{"formula": "MgAsP", "sg": "C222", "xc": "HSE06+BSE", "median optical transition energy E_med [eV]": 4.212}
{"formula": "Ga2AlN2P", "sg": "Imm2", "case": "(010)-plane biaxial strain: +1%", "xc": "r2SCAN", "median optical transition energy E_med [eV]": 6.262, "total energy per atom referenced to zero strain [meV per atom]": 2.460, "direction-averaged in-plane stress σip (positive for tension) [GPa]": 2.906}
{"formula": "SrCu2GeO4", "sg": "P3221", "xc": "r2SCAN", "median optical transition energy E_med [eV]": 6.663}
{"formula": "BaZrF6", "sg": "Fm-3m", "case": "(110)-plane biaxial strain: -2.25%", "xc": "r2SCAN", "median optical transition energy E_med [eV]": 12.65, "total energy per atom referenced to zero strain [meV per atom]": 6.263, "direction-averaged in-plane stress σip (positive for tension) [GPa]": -1.664}
{"formula": "chalcopyrite AgGaSe2", "sg": "I-42d", "xc": "PBEsol", "median optical transition energy E_med [eV]": 3.761}
{"formula": "MgC2", "sg": "P42/mnm", "xc": "PBEsol", "median optical transition energy E_med [eV]": 6.369}
{"formula": "Ti4Rh4Bi3As", "sg": "P-43m", "xc": "PBEsol", "median optical transition energy E_med [eV]": 2.472}
{"formula": "Ca5Bi2O2", "sg": "P4/mmm", "case": "(001)-plane biaxial strain: +2.4%", "xc": "r2SCAN", "median optical transition energy E_med [eV]": 4.061, "total energy per atom referenced to zero strain [meV per atom]": 10.41, "direction-averaged in-plane stress σip (positive for tension) [GPa]": 2.896}
{"formula": "Bi2O2Se", "sg": "I4/mmm", "xc": "HSE06", "median optical transition energy E_med [eV]": 4.477}
{"formula": "InSiTe3", "sg": "P-31m", "xc": "LDA", "median optical transition energy E_med [eV]": 2.853}
{"formula": "Sc6TeO12", "sg": "R-3", "xc": "r2SCAN", "median optical transition energy E_med [eV]": 8.601}
{"formula": "TlSrF3", "sg": "Pm-3m", "xc": "r2SCAN", "median optical transition energy E_med [eV]": 8.646}
{"formula": "4H-SnS2", "case": "uniaxially strained by -1% along [11-20]", "xc": "LDA", "median optical transition energy E_med [eV]": 5.108}
{"formula": "Mg4SSe2Te", "sg": "Fmm2", "xc": "mBJ", "median optical transition energy E_med [eV]": 6.955}
{"formula": "hexagonal CaH2", "case": "initially P63/mmc", "xc": "r2SCAN", "median optical transition energy E_med [eV]": 5.768}
{"formula": "CO2", "sg": "P42/mnm", "case": "at 4 GPa", "xc": "r²SCAN+D3(BJ)", "median optical transition energy E_med [eV]": 10.03}
{"formula": "LaSeO", "sg": "Cmce", "case": "on the lattice of LaSO", "xc": "evGW0@PBEsol", "median optical transition energy E_med [eV]": 7.965}
{"formula": "NaLi3ZrSe2S2", "sg": "Cmm2", "xc": "r2SCAN", "median optical transition energy E_med [eV]": 6.141}
{"formula": "RbAgSiCl6", "sg": "P312", "case": "at 4 GPa", "xc": "PBEsol", "median optical transition energy E_med [eV]": 9.210}
{"formula": "SiCl3", "sg": "R-3", "case": "at 1.5 GPa", "xc": "r²SCAN+D3(BJ)", "median optical transition energy E_med [eV]": 10.20}
{"formula": "PbFCl-type LaSF", "xc": "PBEsol", "median optical transition energy E_med [eV]": 6.295}
{"formula": "Cd3HgS4", "sg": "R3m", "case": "+3% biaxial strain in the (11-20) plane", "xc": "TM", "median optical transition energy E_med [eV]": 4.685, "total energy per atom referenced to zero strain [meV per atom]": 9.964, "direction-averaged in-plane stress σip (positive for tension) [GPa]": 2.280}
{"formula": "In3Al2AsSb4", "sg": "C2", "xc": "PBEsol", "median optical transition energy E_med [eV]": 2.949}
{"formula": "chalcopyrite CdGeP2", "case": "(110)-plane biaxial strain: +2.4%", "xc": "r2SCAN", "median optical transition energy E_med [eV]": 3.888, "total energy per atom referenced to zero strain [meV per atom]": 11.18, "direction-averaged in-plane stress σip (positive for tension) [GPa]": 3.312}